[DFT (PBEsol)] C2 Ca1 Mg1 N4 (space group No. 12), (010) facet, 6.9 Å thick film: mean NN distance = 1.481 Å, z_max − z_min of the slab's atomic positions = 5.182 Å, shortest interatomic distance d_min = 1.231 Å
[rev-vdW-DF2] PbSe (space group Cmcm), sheet, 1 layer: mean NN distance = 2.818 Å, geometric thickness (center to center of the outermost atoms) = 2.845 Å, cell parameter a = 4.376 Å
[DFT (PBEsol)] As4 La1 Pd4 Sr1 (space group No. 12), (010) facet, 6.5 Å thick film: mean NN distance = 2.602 Å, z_max − z_min of the slab's atomic positions = 4.688 Å, shortest interatomic distance d_min = 2.428 Å
[rev-vdW-DF2] Br1 O1 Ti1 (space group No. 59), free-standing 2D crystal, 2-layer: mean NN distance = 2.215 Å, geometric thickness (center to center of the outermost atoms) = 13.12 Å, mean spacing of neighbouring layers = 7.965 Å
[DFT (PBE)] Ge1 O4 Zr1 (space group No. 119), (100) facet, 3.9 Å thick film: mean NN distance = 1.884 Å, z_max − z_min of the slab's atomic positions = 3.119 Å, shortest interatomic distance d_min = 1.826 Å
[rev-vdW-DF2] Br2 Cr1 Ga1 S2 (space group No. 25), free-standing 2D crystal, 1-layer slab: mean NN distance = 2.452 Å, geometric thickness (center to center of the outermost atoms) = 5.696 Å, cell parameter a = 3.542 Å, lattice constant b = 4.799 Å
[DFT (PBEsol)] As2 Ga5 Sb3 (space group No. 160), (11-20) facet, 4.2 Å thick film: mean NN distance = 2.513 Å, z_max − z_min of the slab's atomic positions = 2.882 Å, shortest interatomic distance d_min = 2.416 Å
[DFT (PBEsol)] α-quartz SiO2, (0001) facet, 7.3 Å thick film: mean NN distance = 1.588 Å, z_max − z_min of the slab's atomic positions = 6.441 Å, shortest interatomic distance d_min = 1.524 Å
[DFT (PBEsol)] C2 Nb1 Ti1 (space group No. 123), (110) facet, 4.4 Å thick film: mean NN distance = 2.119 Å, z_max − z_min of the slab's atomic positions = 2.232 Å, shortest interatomic distance d_min = 2.118 Å
[PBE+D3(BJ)] Bi1 Br3 (space group No. 12), free-standing 2D crystal, 2-layer: mean NN distance = 2.887 Å, geometric thickness (center to center of the outermost atoms) = 9.822 Å, mean spacing of neighbouring layers = 6.459 Å
[DFT (PBE)] Ag (space group No. 166), (0001) facet, 7.3 Å thick film: mean NN distance = 2.913 Å, z_max − z_min of the slab's atomic positions = 4.788 Å, shortest interatomic distance d_min = 2.913 Å
[DFT (PBEsol)] ThCr2Si2-type BaRh2As2 (space group I4/mmm), (101) surface, 3.8 Å film: mean NN distance = 2.539 Å, z_max − z_min of the slab's atomic positions = 2.600 Å, shortest interatomic distance d_min = 2.347 Å
[DFT (PBEsol)] In2PSb (space group P3m1), (11-20) surface, 4.4 Å film: mean NN distance = 2.562 Å, z_max − z_min of the slab's atomic positions = 3.171 Å, shortest interatomic distance d_min = 2.487 Å
[DFT (PBE)] Ag1 Co1 V1 (space group No. 44), (100) facet, 7.4 Å thick film (remark: doubtful): mean NN distance = 2.389 Å, z_max − z_min of the slab's atomic positions = 6.627 Å, shortest interatomic distance d_min = 2.179 Å
[DFT (PBEsol)] C2 Nb1 Zr1 (space group No. 166), (10-10) facet, 5.6 Å thick film: mean NN distance = 2.067 Å, z_max − z_min of the slab's atomic positions = 4.381 Å, shortest interatomic distance d_min = 1.975 Å
[DFT-LDA] C2 Mo1 Si1 (space group No. 186), (11-20) facet, 7.7 Å thick film: mean NN distance = 1.873 Å, z_max − z_min of the slab's atomic positions = 6.470 Å, shortest interatomic distance d_min = 1.781 Å
[DFT (PBEsol)] Ag1 Te2 Y1 (space group No. 113), (100) facet, 3.5 Å thick film: mean NN distance = 2.722 Å, z_max − z_min of the slab's atomic positions = 2.966 Å, shortest interatomic distance d_min = 2.603 Å
[DFT (PBEsol)] Hf1 S4 Sn1 (space group No. 4), (100) facet, 6.2 Å thick film: mean NN distance = 2.390 Å, z_max − z_min of the slab's atomic positions = 5.586 Å, shortest interatomic distance d_min = 2.354 Å
[r2SCAN meta-GGA] Ag1 Mg1 Y1 (space group No. 189), (10-10) facet, 6.5 Å thick film: mean NN distance = 2.889 Å, z_max − z_min of the slab's atomic positions = 5.021 Å, shortest interatomic distance d_min = 2.779 Å
[rev-vdW-DF2] α-Hg2MoO4, free-standing 2D crystal, 1-layer slab: mean NN distance = 1.917 Å, geometric thickness (center to center of the outermost atoms) = 4.544 Å, cell parameter a = 4.925 Å, lattice constant b = 8.055 Å
[DFT (PBE)] CdSnSb2 (space group R3m), (11-20) surface, 4.7 Å film: mean NN distance = 2.788 Å, z_max − z_min of the slab's atomic positions = 3.371 Å, shortest interatomic distance d_min = 2.775 Å
[DFT (PBE)] Ga3AlN4 (space group C2/m), (010) surface, 7.5 Å film: mean NN distance = 2.018 Å, z_max − z_min of the slab's atomic positions = 5.896 Å, shortest interatomic distance d_min = 1.933 Å
[DFT (PBE)] Ga1 H3 (space group No. 227) (remark: doubtful): mean NN distance = 1.754 Å, cell parameter a = 9.315 Å, average bond length from Ga to its 6 closest atoms = 1.754 Å
[DFT (PBE)] B1 Cr1, (001) thin film, about 7 Å thick, with vanadium in place of the outermost chromium: mean NN distance = 1.953 Å, geometric thickness (center to center of the outermost atoms) = 5.812 Å, d_NN between a substituted site and the rest of the film = 2.139 Å
[DFT (PBEsol)] Al3 Cu1 (space group No. 164), (10-10) facet, 4.8 Å thick film: mean NN distance = 2.547 Å, z_max − z_min of the slab's atomic positions = 2.774 Å, shortest interatomic distance d_min = 2.482 Å
[DFT (PBE)] Ge1 Mg6 Si1 Sn1 (space group No. 44), (100) facet, 9.2 Å thick film: mean NN distance = 2.742 Å, z_max − z_min of the slab's atomic positions = 7.592 Å, shortest interatomic distance d_min = 2.667 Å
[DFT-LDA] hexagonal GeO2, (0001) facet, 7.5 Å thick film: mean NN distance = 1.761 Å, z_max − z_min of the slab's atomic positions = 5.514 Å, shortest interatomic distance d_min = 1.733 Å
[DFT (PBE)] LaMnSi2 (space group Cmcm), (001) surface, 4.0 Å film: mean NN distance = 2.567 Å, z_max − z_min of the slab's atomic positions = 2.144 Å, shortest interatomic distance d_min = 2.395 Å
[DFT (PBEsol)] Mn1 Nb1 Si2 (space group No. 4), (001) facet, 14.3 Å thick film: mean NN distance = 2.348 Å, z_max − z_min of the slab's atomic positions = 12.39 Å, shortest interatomic distance d_min = 2.282 Å
[DFT (PBEsol)] α-WO3 (space group No. 130), (100) facet, 7.9 Å thick film: mean NN distance = 1.770 Å, z_max − z_min of the slab's atomic positions = 7.921 Å, shortest interatomic distance d_min = 1.699 Å
[DFT (PBEsol)] TiCrC2 (space group R-3m), (11-20) surface, 4.4 Å film (remark: doubtful): mean NN distance = 1.968 Å, z_max − z_min of the slab's atomic positions = 3.041 Å, shortest interatomic distance d_min = 1.907 Å
[DFT (PBE)] hcp Au, (0001) facet, 21.9 Å thick film: mean NN distance = 2.922 Å, z_max − z_min of the slab's atomic positions = 19.50 Å, shortest interatomic distance d_min = 2.922 Å